Simulation summary

[HSE] wurtzite GaN, Ca substituting for Ga paired with Sn substituting for Ga, charge +1, spin 1/2, about C1 symmetry, nucleus: Ga with 4 N at 1.92 to 1.96 Å, 1.96 Å from the atom with the most spin: CQ(⁶⁹Ga) = 22.1 MHz, quadrupole asymmetry parameter = 0.35, ∫(ρ↑ − ρ↓) dV over the atom's Voronoi cell = -0.008 electrons, s-orbital spin population in the atom's PAW sphere = -0.005 electrons, net p-electron spin within the atom's projector augmented-wave sphere = -0.011 electrons, d contribution to the site's PAW-sphere spin magnetisation = 0.008 electrons